Simulation summary

Q: What does mTASK give for Fr₂PtF₆ (space group Fm3̄m, cubic)?
A: The CBM effective mass is 5.74 mₑ.

Q: What does GW (G₀W₀@r2SCAN) give for Rb₂InBiCl₆ (space group Fm3̄m, cubic)?
A: The computed VBM–CBM gap is 2.4 eV.

Q: What does GGA-PBEsol give for Co3AgAl3 (space group I4mm)?
A: The net magnetic moment μ is 0.5 μ_B/atom.

Task: estimate the r2SCAN+rVV10 result for HgSnSTe (space group I4̄m2, tetragonal).
Answer: mean density of states in a window of roughly ±0.2 eV centred on E_F 0.269 states/eV per atom

Task: estimate the rVV10 result for C₄H₆N₄O₃S₂ (space group P1̄, triclinic) (-1.5% isotropic strain within the (100) plane).
Answer: computed VBM–CBM gap 3.2 eV

Task: estimate the TM result for ZnCu₂Al₂Te₆ (space group P1, triclinic) (remark: doubtful: it includes the strain energy of another functional's geometry).
Answer: E_form -0.2 eV atom⁻¹

Task: estimate the HSE result for K₂InBiCl₆ (space group R3, rhombohedral).
Answer: E_form -1.4 eV atom⁻¹

Q: What does HSE give for Ta₂O₅ (space group C2/m, monoclinic)?
A: The CBM effective mass is 0.72 mₑ.

Q: What does PET-OMat-S (machine-learned potential) give for Fe₂ZnSn₄ (space group R3̄m, rhombohedral) (remark: not the ground state; without LO-TO splitting)?
A: The highest phonon wavenumber at q = 0 (without LO–TO splitting) is 225 cm^-1.

Task: estimate the MACE-MPA-0 (machine-learned potential) result for Ba₂TlNbO₆ (space group R3̄, rhombohedral) (+0.8% uniaxial deformation along [0001]).
Answer: strain energy E_s 0.413 meV atom⁻¹ and σ (uniaxial, tension positive) 1.053 GPa

Task: estimate the HISS result for Pt₂Pd₃Si₄ (space group P3m1, trigonal) (lattice parameters set to Pt₂Ni₃Si₄ values) (remark: doubtful: it relaxed to a cell whose proportions differ from the given one's by over 8%).
Answer: mean density of states in a window of roughly ±0.2 eV centred on E_F 0.270 states/eV per atom

Q: What does GGA-PBEsol give for Mg₅Pd₄Co (space group P4/mmm, tetragonal)?
A: The mean density of states in a window of roughly ±0.2 eV centred on E_F is 0.461 states/eV per atom.

Q: What does r²SCAN give for Zr₁₀PdPt (space group C2/m, monoclinic)?
A: The volume is 21 Å³ per atom.

Task: estimate the GGA-PBEsol result for TaNb₃Co₄P₄ (space group Pm, monoclinic) ([100]–[001] shear strain: +4.5%) (remark: doubtful: the average over energy may be far from the value at the Fermi level itself, and can even change the other way).
Answer: mean density of states in a window of roughly ±0.4 eV centred on E_F 0.697 states/eV per atom

Task: estimate the r²SCAN result for Sc₂W₂BC₂ (space group P1, triclinic) (-1.6% isotropic strain within the (001) plane).
Answer: volume 13 Å³ per atom

Task: estimate the SevenNet-l3i5 (machine-learned potential) result for Ga3Al2N3As2 (space group Cm).
Answer: arithmetic mean of the Voigt and Reuss shear moduli 34.49 GPa, isotropic Young's modulus in the Voigt–Reuss–Hill (VRH) scheme 90.66 GPa, ν_VRH 0.314, hardness (Vickers, empirical estimate) 5.207 GPa, longitudinal wave velocity of the polycrystalline aggregate 5.054 km s⁻¹ and shear sound speed (polycrystalline) 2.630 km s⁻¹

Q: What does GGA-PBEsol give for Cd₅Be₃S₇Te (space group Cm, monoclinic) (-2% uniaxial deformation along [010])?
A: The CBM effective mass is 0.19 mₑ.

Task: estimate the PET-OMat-S (machine-learned potential) result for Eu₂InBi₅ (space group I4/mmm, tetragonal) (remark: not the ground state).
Answer: arithmetic mean of the Voigt and Reuss shear moduli 13.40 GPa, isotropic Young's modulus in the Voigt–Reuss–Hill (VRH) scheme 36.47 GPa, stiffness matrix element C11 65.00 GPa, stiffness matrix element C12 41.24 GPa, stiffness matrix element C13 30.88 GPa and stiffness matrix element C33 60.10 GPa

Task: estimate the PBEsol+DMFT result for CrGe₂ (space group P6₂22, hexagonal).
Answer: maximum dynamically screened moment of a d shell in the paramagnetic state 0.261 μB and largest instantaneous d-shell moment m_inst 1.986 μB

Task: estimate the r2SCAN+SOC result for Pt₂Cu (space group Fd3̄m, cubic).
Answer: volume 16 Å³ per atom

Q: What does HSE give for Zr₃O (space group R3̄c, rhombohedral) (uniaxial ε_[112̄0] = +2.25%, ε_⊥ = 0)?
A: The mean density of states in a window of roughly ±0.2 eV centred on E_F is 0.269 states/eV per atom, the strain energy E_s is 6.304 meV atom⁻¹ and the σ (uniaxial, tension positive) is 4.982 GPa.

Q: What does vdW-DF2 give for NiPtAl2 (space group P4/mmm) (+3% shear strain between [100] and [001])?
A: The mean density of states in a window of roughly ±0.2 eV centred on E_F is 0.430 states/eV per atom, the mean magnitude of the group velocity on the Fermi surface is 6.667 10⁵ m/s, the strain energy E_s is 2.755 meV atom⁻¹ and the tangential stress is 2.058 GPa.

Q: What does r2SCAN+rVV10 give for FePt₃ (space group I4/mmm, tetragonal) (+1.5% isotropic strain within the (001) plane)?
A: The ⟨σ_∥⟩ (tension positive) is 4.086 GPa.

Task: estimate the LDA result for NaSn₂As₂ (space group R3̄m, rhombohedral).
Answer: mean density of states in a window of roughly ±0.2 eV centred on E_F 0.336 states/eV per atom

Task: estimate the MACE-MPA-0 (machine-learned potential) result for NbWAu₈ (space group P4/m, tetragonal).
Answer: arithmetic mean of the Voigt and Reuss shear moduli 37.70 GPa, isotropic Young's modulus in the Voigt–Reuss–Hill (VRH) scheme 105.0 GPa, stiffness matrix element C11 205.9 GPa, stiffness matrix element C12 136.0 GPa, stiffness matrix element C13 144.7 GPa and stiffness matrix element C33 196.2 GPa

Q: What does LDA give for HfSnSe₄ (space group P3̄m1, trigonal) (+2% biaxial strain in (0001), no Poisson relaxation)?
A: The strain energy E_s is 8.358 meV atom⁻¹ and the ⟨σ_∥⟩ (tension positive) is 2.769 GPa.

Task: estimate the GGA-PBEsol result for CrV3 (space group P4/nmm).
Answer: volume 12 Å³ per atom

Q: What does GGA-PBEsol give for BaHgBi (space group P6₃/mmc, hexagonal)?
A: The stiffness matrix element C33 is 30.55 GPa, the stiffness matrix element C44 is 19.30 GPa, the ν_VRH is 0.351, the longitudinal wave velocity of the polycrystalline aggregate is 2.249 km s⁻¹, the shear sound speed (polycrystalline) is 1.077 km s⁻¹ and the Θ_D (elastic) is 111.7 K.

Q: What does LDA give for C₈H₂₀Cl₄Se₂Sn (space group P2₁/c, monoclinic)?
A: The computed lowest direct bandgap is 2.560 eV.

Task: estimate the PET-OMat-S+D3(BJ) (machine-learned potential) result for NaAuTeSe₂ (space group C2/c, monoclinic).
Answer: E_form -0.3 eV atom⁻¹

Q: What does HSE06+D3 give for SiSe₂ (space group P3̄m1, trigonal) (+2.25% biaxial strain in (0001), no Poisson relaxation)?
A: The computed lowest direct bandgap is 1.864 eV, the hole eff. mass (directional harmonic avg.) is 0.383 mₑ, the strain energy E_s is 13.16 meV atom⁻¹ and the ⟨σ_∥⟩ (tension positive) is 4.170 GPa.

Task: estimate the SG4 result for CsY2TlTe4 (space group P-6m2).
Answer: volume 35 Å³ per atom